Task: estimate the HSE06 result for defect complex of an oxygen vacancy and an added nitrogen atom near the a-SiO2/a-InGaZnO4 heterointerface (6.3 Å into the amorphous InGaZnO4 from interface 2) (remark: one site in one model; a metastable level; the glass itself may hold the carrier; this method missed its lab check).
Answer: transition level above valence band of amorphous InGaZnO4 (+1/0) 2.39 eV and transition level above valence band of amorphous InGaZnO4 (0/-1) 2.08 eV